Computed values

compound, symmetry, case, method, remark, result
the reaction Mo(CH2CCH2)Cp(CO)2* → MoCp(CO)2* + CH2CCH2* on Mo(321), -, -, RPBE//rev-vdW-DF2, this method puts whole depositions too far uphill, reaction energy (each species adsorbed separately) -0.82 eV
hcp Ru(0001) with an ordered adlayer of one O atom per two primitive surface cells, -, "p(2×1) pattern, 13 Å² surface cell", PBEsol + Boltzmann transport, the same calculation in r2SCAN missed its lab check; the layer's order was imposed, "diffuseness 1 - p of electron scattering (share of drift momentum lost, 0 if specular) 0.321; added resistivity times thickness per surface of a thick film 2.31 μΩ cm nm"
diamond cubic Si, Fd-3m, "interstitial Hf, charge +1, spin 3/2, about Td symmetry, nucleus: Si with 4 Si at 2.32 to 2.46 Å and 1 Hf at 2.52 Å, 2.52 Å from the atom with the most spin, mean of 4 alike", r²SCAN on HSE06 geometries, -, net spin on the atom (in its Voronoi cell) 0.069 electrons
baddeleyite (zirconia), -, "pair made of substitutional chlorine on the oxygen site and a vacant oxygen site, charge -2, spin 1/2, on the O site with 4 Zr at a mean 2.21 Å and the O site with 3 Zr at a mean 2.09 Å, about C1 symmetry, nucleus: Zr with 6 O at 2.08 to 2.28 Å, 3.28 Å from the atom with the most spin", DFT-HSE06, "hardly checked against measurements for such a metal; much of the isotropic part may be the PAW potential's error; the isotropic part is numerically unsure by about 3 MHz; the orbital term is left out, and may be large; the isotropic part lacks core polarization", isotropic ⁹¹Zr hyperfine coupling a -2.06 MHz
a-In–Ga–Zn–O with cation ratio In:Ga:Zn = 1:2:1, -, "Zn atom (with a share of the trapped electrons; neighbours O at 2.00, 2.02 and 2.14 Å; nearest metal Ga at 2.45 Å; 2.73 Å from the defect) at interstitial H (charge -1; as a hydroxyl; nearest metals Ga at 2.5 Å, Ga at 2.6 Å, Ga at 2.6 Å, Ga at 2.6 Å and In at 2.6 Å)", DFT-r2SCAN, "a learned potential made the glass; metals trap two of the electrons, and in HSE06 such forms are almost never as stable as charge +1", gain of s electrons in the atom's sphere (relative to the same atom without the defect) 0.11
Au-Al compound AuAl, #11, "off-center C on the Au site, the 2e Au site whose nearest neighbor is Al at 2.61 Å, cell with β = 92°", DFT-r2SCAN, not checked against measurements; a host atom left its site as it relaxed; may depend on the cell's size, "formation energy relative to that of C's most stable site (extreme Au-rich limit, where a native defect costs no energy) 0.00 eV; formation energy relative to that of C's most stable site (extreme Al-rich limit, where a native defect costs no energy) 0.00 eV; formation energy relative to that of C's most stable site (chemical potentials midway between their two extremes) 0.00 eV"
aqueous cleavage of the Ge-Cl bond of Ge(OH)3-Cl by H2O2 (keeping its O-O bond), -, "3 further explicit waters, etchant at 1 mol/L, associative path", ωB97M-V/SMD//B3LYP-D4, this method missed its lab check, "Gibbs energy of the reactant complex relative to the separated reactants (25 °C) 16.7 kJ/mol; Gibbs energy of the first transition state relative to the separated reactants (Ge-O forms and H transfer, 25 °C) 42.9 kJ/mol; Gibbs energy of the intermediate relative to the separated reactants (adduct, 25 °C) 35.5 kJ/mol; Gibbs energy of the second transition state relative to the separated reactants (Ge-Cl breaks, 25 °C) 51.4 kJ/mol; Gibbs energy of the product complex relative to the separated reactants (25 °C) 35.6 kJ/mol"
bulk ZnO (P63mc) in which hafnium occupies 6.25% of the zinc positions (impurity density 2.6×10²¹ cm⁻³), -, "periodic array of neutral dopants, at the undoped r2SCAN lattice, no spin-orbit coupling", DFT-r2SCAN, the same calculation in HSE06 missed its lab check, Fermi level above the valence band edge 3.357 eV; rise of the absorption edge 2.470 eV; optical effective mass of the electrons 0.722 m_e; unscreened plasma energy 3.18 eV
clean (100) surface of MgO, -, "C atom (bonded to 3 H and In; one of 3 alike) of intact adsorbed InMe3, coverage 0.71 per nm²", r²SCAN ΔSCF on r²SCAN+rVV10 geometries, "its lab check passed, but had no case like this", "core-level C 1s binding energy (from the vacuum level of the adsorbate-free surface, calibrated to one measured line) 288.00 eV"
"amorphous Si2N2O at surface coverages of 1.7 nm⁻² for NH2, 3.4 nm⁻² for OH and 3.4 nm⁻² for NH", -, "band of the Si-O stretch of OH bonded to Si (the lower in wavenumber of 2 such; 2 modes per cell), 1.2 nm² cell", DFT-PBEsol, "such values missed their lab check in r2SCAN+rVV10; one small patch, and a learned potential made the glass", harmonic wavenumber (intensity-weighted mean) 875 cm-1
gas-phase reaction Y(iPr)3 → Y(iPr)2 + iPr, -, -, ωB97M(2)//PBE0-D3(BJ), not checked against measurements, bond dissociation enthalpy at 298 K 246.9 kJ/mol
rutile TiO2 supercell (12 formula units) containing 1 oxygen vacancy and 1 Pb substituting for Ti, -, "lowest arrangement found, stress-free, space group Pm", DFT-PBEsol, not checked against measurements; the rutile cell is partly reconstructed; the rutile cell can't hold a distortion that may lower it, "lowest zone-center optical phonon (35-atom cell, no LO-TO splitting) 48 cm-1; highest zone-center optical phonon (35-atom cell, no LO-TO splitting) 863 cm-1"